Calculated properties

According to r2SCAN with HSE06 band edges, N on Al's site in ScAl3N4 [Cm] (site 2a at 0.49 0 0.49) has a free-to-bound emission linewidth at 300 K (hole capture in charge state -1) of 0.62 eV.

At the DD-RSH-CAM level, Li on Zn's site in Li3Zn2SbO6 [C2/m] (remark: further charges may be stable) shows a charge-state transition level (+/−) referenced to the VBM of 1.54 eV and a charge-state transition level (+/−) under the CBM of 4.82 eV.